Computed values

At the DFT-r2SCAN level, Ta3Nb4V (P4/mmm) shows a D(E_F) of 1.29 per eV per atom. At the DFT-r2SCAN level, Cs₂LaO₁₂U₃ (R3̄m) shows a D(E_F) of 0.44 per eV per atom. At the DFT-r2SCAN level, Ti5Ga3 (I4/mcm) shows a D(E_F) of 0.47 per eV per atom. According to DFT-r2SCAN, C₃Cr₂La₂ (C2/m) has a D(E_F) of 0.42 per eV per atom. At the DFT-r2SCAN level, Cu₃Ni (C2/m) shows a D(E_F) of 0.49 per eV per atom. According to DFT-r2SCAN, CoFe₄ (I4/m) has a D(E_F) of 0.46 per eV per atom. At the DFT-r2SCAN level, GaGeRh (Ima2) shows a D(E_F) of 0.41 per eV per atom. According to DFT-r2SCAN, Ba₂Ir₃O₁₂Sr (Cm) has a D(E_F) of 0.35 per eV per atom.